DFT results

ordered ZrSnS2.5Se1.5 [#156], P = 4 GPa / HSE06+D3 / computed band gap Eg 1.1 eV
Al [Im-3m], at 5 GPa / HSE06 / computed band gap Eg 0.0 eV [experiment: Al (phase not stated) at ambient pressure: band gap = 0 eV (a metal, no gap)]
ordered Zn0.5Cd0.5Bi4 [#2] / PBEsol / computed band gap Eg 0.0 eV
W3GaC2 [#194], -2.4% biaxial (0001) strain at constant perpendicular cell length / SCAN / computed band gap Eg 0.0 eV
NaTaI6 [C2/m], +2% biaxial strain in the (010) plane, other dimensions held / HSE06+D3 / computed band gap Eg 1.8 eV
V2OH2F2 [#15], sheared by +3.6% between the [010] and [001] axes / HSE06 / computed band gap Eg 2.8 eV
Mg2TiSiN4 [#26] / N12-SX / computed band gap Eg 3.6 eV
Mg3Al3Si2TaO14 [#150] / r2SCANh / computed band gap Eg 5.8 eV